First-principles data

We ran PBEsol ΔSCF on r²SCAN+rVV10 geometries on a surface W atom (bonded to O, H and 10 W; 1.2 Å below the adsorbate-free surface's top heavy atom) beside the adsorbed product of the step MeOH → OMe* + H* (MeOH dissociates at a bond to H) on W(110)-(2×1) with 0.5 ML of O in threefold hollow sites (areal coverage of 0.88 per square nanometer) (remark: its lab check passed, but had no case like this; the product may have lower forms) and found that its W 4f7/2 binding energy (referenced to the Fermi level, calibrated to one measured line) is 31.55 eV and its binding energy offset of the tungsten 4f7/2 photoemission peak from the substrate's own peak is 0.15 eV.